Simulation summary

crystal	space group	case	theory	remark	result
monoclinic HfO2	P2_1/c	S(O), on the O site with 3 Hf neighbours at a mean 2.08 Å, net spin 0 μB at charge +2 and 1 μB at charge +1	HSE06	it has rearranged away from the named sites; one charge is never the lowest (negative U); such barriers missed their lab check, and real ones can be far lower	Marcus barrier for electron capture in charge state +2 0.08 eV
S substituting for Al at the Σ5 (310)[001] symmetric tilt grain boundary in CsCl-type NiAl	-	one solute atom per 0.78 nm²	r2SCAN	not checked against measurements; a lower, rearranged form isn't counted; the host has moments that may be an artifact	change in Griffith work of interfacial separation per solute atom (Rice-Wang, negative if embrittling), solute kept at the site where cleavage finds it -1.16 eV; change in work of separation per unit area (solute left in its as-cleaved position) -0.24 J/m^2; energy to transfer the solute from a substitutional site in bulk NiAl to the free-surface site where cleavage leaves it -2.83 eV